First-principles data

| formula | case | method | remark | ΔE<sub>B</sub>(Ga 1s, initial state) with respect to the pristine-film Ga average [eV] | initial-state Ga 1s core-level binding energy shift relative to the same atom in the defect-free structure [eV] |
|---|---|---|---|---|---|
| amorphous gallium-zinc oxide (2:1 Ga:Zn) | Ga atom (neighbours O at 1.81, 1.84 and 1.91 Å; H at 1.54 Å; nearest metal Zn at 3.03 Å; 1.54 Å from the defect) at an O vacancy holding one H (charge +1; as H on metal; the missing O was bonded to 2 Ga and 1 Zn; nearest metals Ga at 2.1 Å, Zn at 2.4 Å, Ga at 2.5 Å, Ga at 2.6 Å and Zn at 3.2 Å) | r2SCAN | not checked against measurements; a learned potential made the glass; without the cell's charged background, about 0.2 eV higher per unit of positive charge; with the core hole its sign may differ | 0.17 | -0.16 |